crystal	space group	system	functional	calculated Eg^dir [eV]	observed
Ca2CdSnF8	P4mm	-	DFT (LDA)	3.024	-
SrCu2O2	I4_1/amd	+1% (001) biaxial strain	DFT-PBEsol	1.698	SrCu2O2 (I41/amd): band gap 3.2 eV (p-type)